Calculated properties

We ran PBE0-D3(BJ) on r2SCAN+rVV10 geometries on one H2 molecule in Ga2O3 (amorphous) (in the ring of 4 Ga and 4 O forming one cell's limiting constriction, whose centre lies 1.98 Å from the nearest atom of the undistorted network, shortest contact 1.89 Å for H···O) (remark: not checked against measurements; a learned potential made the glass; for the intact gas, which may also react with the glass; a lower site may be missing) and found that its barrier to diffusion (highest point of the easiest path through the glass, relative to the lowest site) is 1.21 eV.